First-principles data

K3NaCu2F9 (P-3m1, No. 164); r2SCAN shifted to the HSE06 gap; n_∞ 2.28; electronic dielectric constant 5.21; birefringence Δn at long wavelengths 1.446; Δn at 589 nm 2.283; threshold energy for direct absorption of 1 per micrometer 1.08 eV; calculated E_onset − E_g 0.06 eV
Cs3GdO3 (C2/m); r2SCAN+rVV10 shifted to the HSE06 gap; n_∞ 1.82; electronic dielectric constant 3.32; refractive index at 589 nm 1.86; birefringence Δn at long wavelengths 0.065; Δn at 589 nm 0.071; Abbe coefficient 28